Simulation summary

IrRh5Ni3 in P31m, on the lattice of Co5IrNi3 / PET-OMat-S (machine-learned potential) (remark: without LO-TO splitting) / highest zone-center phonon frequency 345 cm-1
trigonal Sc2AgGa3 in P3m1, No. 156, in the Sc2CuGa3 lattice / MACE-MPA-0 (machine-learned potential) (remark: without LO-TO splitting) / highest zone-center phonon frequency 254 cm-1
Cr4N in Cmmm, at 5 GPa / r2SCAN meta-GGA (remark: without LO-TO splitting) / highest zone-center phonon frequency 640 cm-1
rhombohedral CaY2SnO6 in R3, No. 146 / r2SCAN meta-GGA (remark: without LO-TO splitting) / highest zone-center phonon frequency 602 cm-1
tetragonal CeFeGe3 in I4mm, No. 107 / CHGNet 0.3.0 (machine-learned potential) (remark: without LO-TO splitting) / highest zone-center phonon frequency 248 cm-1
rhombohedral SrMgS2O8 in R-3, No. 148, (0001) in-plane biaxial strain of +3%, no out-of-plane cell relaxation / MACE-MPA-0 (machine-learned potential) (remark: without LO-TO splitting) / highest zone-center phonon frequency 1096 cm-1
Lu2ZnTiO6 in R-3 / HSE06 hybrid DFT (remark: without LO-TO splitting) / highest zone-center phonon frequency 728 cm-1
tetragonal InAlSn2 in P4/mmm, No. 123 / DFT (PBEsol) (remark: without LO-TO splitting) / highest zone-center phonon frequency 192 cm-1